{"formula": "gaseous WOCl4(NHMe2)", "case": "name: tetrachloro(dimethylamine)oxotungsten", "xc": "G0W0@ωB97X-D3(BJ)//ωB97X-D3(BJ)", "remark": "not checked against measurements", "electron binding energy of occupied level 13, numbered downward from the highest with degenerate levels taken together [eV]": 14.8, "electron binding energy of occupied level 14, numbered downward from the highest with degenerate levels taken together [eV]": 14.9, "electron binding energy of occupied level 15, numbered downward from the highest with degenerate levels taken together [eV]": 16.1, "electron binding energy of occupied level 16, numbered downward from the highest with degenerate levels taken together [eV]": 16.9, "electron binding energy of occupied level 17, numbered downward from the highest with degenerate levels taken together [eV]": 17.9, "electron binding energy of occupied level 18, numbered downward from the highest with degenerate levels taken together [eV]": 22.1}
{"formula": "gaseous Ni(MeCp)F", "case": "name: fluoro(methylcyclopentadienyl)nickel", "xc": "G0W0@ωB97X-D3(BJ)//ωB97X-D3(BJ)", "remark": "not checked against measurements", "electron binding energy of occupied level 13, numbered downward from the highest with degenerate levels taken together [eV]": 13.1, "electron binding energy of occupied level 14, numbered downward from the highest with degenerate levels taken together [eV]": 13.4, "electron binding energy of occupied level 15, numbered downward from the highest with degenerate levels taken together [eV]": 13.4, "electron binding energy of occupied level 16, numbered downward from the highest with degenerate levels taken together [eV]": 13.7, "electron binding energy of occupied level 17, numbered downward from the highest with degenerate levels taken together [eV]": 13.7, "electron binding energy of occupied level 18, numbered downward from the highest with degenerate levels taken together [eV]": 14.2}
{"formula": "gaseous WOCl", "case": "name: chlorooxotungsten", "xc": "G0W0@ωB97X-D3(BJ)//ωB97X-D3(BJ)", "remark": "not checked against measurements", "electron binding energy of occupied level 13, numbered downward from the highest with degenerate levels taken together [eV]": 28.6}
{"formula": "gaseous Mo(EtCp)(CO)2", "case": "name: dicarbonyl(ethylcyclopentadienyl)molybdenum", "xc": "G0W0@ωB97X-D3(BJ)//ωB97X-D3(BJ)", "remark": "not checked against measurements", "electron binding energy of occupied level 13, numbered downward from the highest with degenerate levels taken together [eV]": 14.7, "electron binding energy of occupied level 14, numbered downward from the highest with degenerate levels taken together [eV]": 14.8, "electron binding energy of occupied level 15, numbered downward from the highest with degenerate levels taken together [eV]": 14.8, "electron binding energy of occupied level 16, numbered downward from the highest with degenerate levels taken together [eV]": 15.0, "electron binding energy of occupied level 17, numbered downward from the highest with degenerate levels taken together [eV]": 15.7, "electron binding energy of occupied level 18, numbered downward from the highest with degenerate levels taken together [eV]": 17.1}
{"formula": "gaseous CoCp(CO)(N2)", "case": "name: carbonyl(cyclopentadienyl)(dinitrogen)cobalt", "xc": "G0W0@ωB97X-D3(BJ)//ωB97X-D3(BJ)", "remark": "not checked against measurements; a ground state's spin is unsure", "electron binding energy of occupied level 13, numbered downward from the highest with degenerate levels taken together [eV]": 16.3, "electron binding energy of occupied level 14, numbered downward from the highest with degenerate levels taken together [eV]": 17.8, "electron binding energy of occupied level 15, numbered downward from the highest with degenerate levels taken together [eV]": 18.2, "electron binding energy of occupied level 16, numbered downward from the highest with degenerate levels taken together [eV]": 18.5, "electron binding energy of occupied level 17, numbered downward from the highest with degenerate levels taken together [eV]": 19.9, "electron binding energy of occupied level 18, numbered downward from the highest with degenerate levels taken together [eV]": 22.8}
{"formula": "gaseous MoCl4(OEt)", "case": "name: tetrachloro(ethoxo)molybdenum", "xc": "G0W0@ωB97X-D3(BJ)//ωB97X-D3(BJ)", "remark": "not checked against measurements", "electron binding energy of occupied level 13, numbered downward from the highest with degenerate levels taken together [eV]": 13.9, "electron binding energy of occupied level 14, numbered downward from the highest with degenerate levels taken together [eV]": 13.9, "electron binding energy of occupied level 15, numbered downward from the highest with degenerate levels taken together [eV]": 14.1, "electron binding energy of occupied level 16, numbered downward from the highest with degenerate levels taken together [eV]": 14.2, "electron binding energy of occupied level 17, numbered downward from the highest with degenerate levels taken together [eV]": 14.4, "electron binding energy of occupied level 18, numbered downward from the highest with degenerate levels taken together [eV]": 14.6}
{"formula": "gaseous NI2", "case": "name: nitrogen diiodide", "xc": "G0W0@ωB97X-D3(BJ)//ωB97X-D3(BJ)", "remark": "not checked against measurements", "electron binding energy of occupied level 13, numbered downward from the highest with degenerate levels taken together [eV]": 19.9, "electron binding energy of occupied level 14, numbered downward from the highest with degenerate levels taken together [eV]": 22.0, "electron binding energy of occupied level 15, numbered downward from the highest with degenerate levels taken together [eV]": 25.8, "electron binding energy of occupied level 16, numbered downward from the highest with degenerate levels taken together [eV]": 26.9}
{"formula": "gaseous SOCl", "case": "name: chlorooxosulfur", "xc": "G0W0@ωB97X-D3(BJ)//ωB97X-D3(BJ)", "remark": "not checked against measurements", "electron binding energy of occupied level 13, numbered downward from the highest with degenerate levels taken together [eV]": 21.7, "electron binding energy of occupied level 14, numbered downward from the highest with degenerate levels taken together [eV]": 26.8, "electron binding energy of occupied level 15, numbered downward from the highest with degenerate levels taken together [eV]": 32.8, "electron binding energy of occupied level 16, numbered downward from the highest with degenerate levels taken together [eV]": 33.5}
{"formula": "gaseous SiH(OH)2", "case": "name: hydridodihydroxosilicon", "xc": "G0W0@ωB97X-D3(BJ)//ωB97X-D3(BJ)", "remark": "not checked against measurements", "electron binding energy of occupied level 13, numbered downward from the highest with degenerate levels taken together [eV]": 31.6, "electron binding energy of occupied level 14, numbered downward from the highest with degenerate levels taken together [eV]": 32.1}
{"formula": "gaseous SiCl(OMe)3", "case": "name: chlorotrimethoxysilane", "xc": "G0W0@ωB97X-D3(BJ)//ωB97X-D3(BJ)", "remark": "not checked against measurements", "electron binding energy of occupied level 13, numbered downward from the highest with degenerate levels taken together [eV]": 22.7, "electron binding energy of occupied level 14, numbered downward from the highest with degenerate levels taken together [eV]": 23.2, "electron binding energy of occupied level 15, numbered downward from the highest with degenerate levels taken together [eV]": 25.2, "electron binding energy of occupied level 16, numbered downward from the highest with degenerate levels taken together [eV]": 31.4, "electron binding energy of occupied level 17, numbered downward from the highest with degenerate levels taken together [eV]": 32.2}
{"formula": "gaseous OEt", "case": "name: ethoxyl radical", "xc": "G0W0@ωB97X-D3(BJ)//ωB97X-D3(BJ)", "remark": "not checked against measurements; a structure keeps a stray imaginary mode", "electron binding energy of occupied level 13, numbered downward from the highest with degenerate levels taken together [eV]": 20.4, "electron binding energy of occupied level 14, numbered downward from the highest with degenerate levels taken together [eV]": 20.8, "electron binding energy of occupied level 15, numbered downward from the highest with degenerate levels taken together [eV]": 24.3, "electron binding energy of occupied level 16, numbered downward from the highest with degenerate levels taken together [eV]": 30.7, "electron binding energy of occupied level 17, numbered downward from the highest with degenerate levels taken together [eV]": 32.2}
{"formula": "gaseous Ti(C5Me5)(OMe)3", "case": "name: trimethoxo(pentamethylcyclopentadienyl)titanium", "xc": "G0W0@ωB97X-D3(BJ)//ωB97X-D3(BJ)", "remark": "not checked against measurements", "electron binding energy of occupied level 13, numbered downward from the highest with degenerate levels taken together [eV]": 14.0, "electron binding energy of occupied level 14, numbered downward from the highest with degenerate levels taken together [eV]": 14.2, "electron binding energy of occupied level 15, numbered downward from the highest with degenerate levels taken together [eV]": 14.4, "electron binding energy of occupied level 16, numbered downward from the highest with degenerate levels taken together [eV]": 14.5, "electron binding energy of occupied level 17, numbered downward from the highest with degenerate levels taken together [eV]": 14.7, "electron binding energy of occupied level 18, numbered downward from the highest with degenerate levels taken together [eV]": 15.0}